amorphous InGaZnO₄, O atom (bonded to 2 In, 1 Ga and 1 Zn; 3.30 Å from the defect) at an O vacancy (charge +2; the missing O was bonded to 2 Ga and 1 Zn; nearest metals Ga at 2.3 Å, Zn at 2.4 Å, Ga at 2.4 Å, Ga at 3.1 Å and In at 3.5 Å)
functional: r2SCAN
remark: such values missed their lab check; a learned potential made the glass; the sign means little, as η is near 1
¹⁷O QCC (C_Q): 1.73 MHz
EFG tensor asymmetry: 0.97